Simulation summary

Br2CuLi (Pmn21) was studied in PET-OMAD-S (machine-learned potential), where its softest optical mode frequency at q = 0 (negative if unstable) equals 32.21 cm⁻¹.

Ge2PtZr (Pmn21) (+4.5% shear strain between [010] and [100]) was studied in PET-OMAD-S (machine-learned potential), where its E(ε) − E(0) equals 7.578 meV/atom and its shear stress component equals 3.128 GPa.

Cu7GeO8 (Cm) was studied in LDA, where its electronic density of states near the Fermi level (within about 0.4 eV) equals 0.566 states/eV per atom.

HgNSbTi (P3m1) was studied in PBEsol (remark: doubtful: it includes the strain energy of another functional's geometry), where its E_form equals 0.2 eV per atom.

N3RuWZr (P-6) was studied in PBEsol, where its average volume per atom equals 11 Å³ per atom.

Within r2SCAN, AlSb (Pmmn) (remark: doubtful) is found to have an electronic density of states near the Fermi level (within about 0.4 eV) of 0.472 states/eV per atom.

Within PET-MAD-S 1.6+D3(BJ) (machine-learned potential), Al2N7Sc3Y2 (R3m) is found to have a C44 of 152.4 GPa, a VRH Poisson's ratio of 0.205, a polycrystalline P-wave velocity of 8.853 km s⁻¹, a polycrystalline shear wave velocity of 5.392 km s⁻¹ and a Debye characteristic temperature from elastic data of 792.6 K.

Within PBEsol, Cd3MnAs2I2 (P3m1) (+1% uniaxial strain along [1-100]) is found to have a calculated bandgap of 0.0 eV.

Within PBEsol, Cd3GaN (Pm-3m) is found to have an E_form of 0.5 eV per atom.

Within PBE+D3(BJ), trigonal Se (-2% biaxial strain in the (11-20) plane) is found to have a softest optical mode frequency at q = 0 (negative if unstable) of 129.4 cm⁻¹.

lanarkite (O5Pb2S) was studied in PBEsol (remark: doubtful), where its reciprocal of the direction-averaged inverse hole effective mass equals 1.755 m_e.

Au2PPbSb (Amm2) was studied in PBE, where its electronic density of states near the Fermi level (within about 0.2 eV) equals 0.347 states/eV per atom.